Calculated properties

r2SCAN+rVV10 predicts that a loss peak (mostly the Ge-H stretch of GeH bonded to three Ge) in the infrared difference spectrum (after less before, reacting groups only, field normal to the surface, 20 cm-1 line width) of the step SiH3CH3(g) → SiH2CH3* + H* (at two bonded surface atoms (bare Ge and bare Ge)) on Ge(110) slab with H atoms on the remaining surface sites (cell area 1.4 nm²) (remark: not checked against measurements; the product may have lower forms) has a lost infrared intensity, normalised to one cell and quoted for a single line of matching height of 13 km/mol.
r2SCAN+rVV10 gives a loss peak (mostly the rock of CH3 bonded to N; the lower in wavenumber of 2 such) in the infrared difference spectrum (after less before, reacting groups only, field normal to the surface, 20 cm-1 line width) of the step O-Hf(C5H5)(NMe2)(OH)* + H2O → O-Hf(C5H5)(OH)2* + HNMe2 (earlier: HfCp(NMe2)3 binds at O-H and loses NMe2 as HNMe2, then H2O replaces the grafted group's NMe2 with OH, releasing HNMe2) on α-cristobalite SiO$_{2}$(101) slab bearing 4.9 single silanols (≡Si-OH) per square nanometer of surface (cell area 1.6 nm²) (remark: not checked against measurements; the product may have lower forms) a lost infrared intensity, normalised to one cell and quoted for a single line of matching height of 3.7 km/mol.